First-principles data

crystal, case, method, remark, result
"amorphous SiO2 after drying, with exposed, strained Si and a free OH coverage of 1.4 per nm²", "reaction PCl3 → PCl2* + Cl* (opening one of the surface's Si-O bonds), lateral cell area: 1.45 nm²", HSE06-D3(BJ)//r2SCAN+rVV10, not checked against measurements; one patch of a glass that a learned potential made; the slab has a lower form, reaction energy (from the separated reactants to the adsorbed products) -1.87 eV
"NiSi(010) surface step CH2CCHC(CH2)O(ad) → CH2CCHCCH2(ad) + O(ad) (Ni/Si-terminated, cell edges b < a < c)", -, optB88-vdW//rev-vdW-DF2, not checked against measurements, reaction energy (each species adsorbed separately) -0.99 eV
MoO(OH)I2* dissociation to MoO2I2* + H* at the (110) surface of molybdenum, -, r2SCAN+rVV10//rev-vdW-DF2, this method puts whole depositions too far uphill, reaction energy (each species adsorbed separately) -1.20 eV
bare Ru(0001), "reaction Ru(chd)(CO)3 → C9H7O3Ru* + H* (by C-H scission; Ru(chd)(CO)3 = tricarbonyl(1,3-cyclohexadiene)ruthenium) at a full inhibitor layer of ethanol (bound by EtOH → C2H5O* + ½ H2; 5.7 per nm²), less one molecule per cell,, 1.57 nm² cell", rev-vdW-DF2//r2SCAN+rVV10, "not checked against measurements; the inhibitors move aside, over an unknown barrier", reaction energy (from the separated reactants to the adsorbed products) -0.19 eV
bare W(110) surface, "reaction [C2H5O]* + HfCp2Me2 → Me* + [C2H5O]Hf(C5H5)2Me (HfCp2Me2 = bis(cyclopentadienyl)dimethylhafnium) at a full inhibitor layer of ethanol (bound by EtOH → C2H5O* + ½ H2; 6.7 per nm²), lateral cell area: 1.48 nm²", r2SCAN+rVV10, not checked against measurements, reaction energy (from the separated reactants to the adsorbed products) -0.03 eV
Ir(111) whose terrace holds 1.0 F atoms per nm², "etch step *IrF5 + *F → IrF6(g) (the Ir is an adatom, and takes F from the terrace), lateral cell area of 1.02 nm²", RPBE//r2SCAN+rVV10, not checked against measurements, reaction energy (to the adsorbed product in its lowest form found) 0.03 eV
the reaction SiCl2SiCl3* → SiCl3* + SiCl2* on Si-terminated tetragonal MoSi2(112), -, optB88-vdW//rev-vdW-DF2, not checked against measurements, reaction energy (each species adsorbed separately) -0.43 eV
bare Cu(111), "reaction CoCp2 → Co(C5H5)* + C5H5* (CoCp2 = bis(cyclopentadienyl)cobalt), 0.88 nm² cell", optB88-vdW//r2SCAN+rVV10, not checked against measurements, reaction energy (from the separated reactants to the adsorbed products) -1.20 eV